Computed values

At the CHGNet 0.3.0 (machine-learned potential) level, Ga$_{2}$AlN$_{3}$ (Immm) (-0.5% uniaxial strain along [001]) shows a total energy per atom referenced to zero strain of 0.122 meV per atom and a uniaxial stress σ (positive in tension) of -0.769 GPa.
According to DFT (LDA), monoclinic NiP2 (C2/c) (-0.8% biaxial strain in the (100) plane) has a total energy per atom referenced to zero strain of 2.616 meV per atom and an average in-plane stress (σ$_{xx}$ + σ$_{yy}$)/2 (tensile > 0) of -3.827 GPa.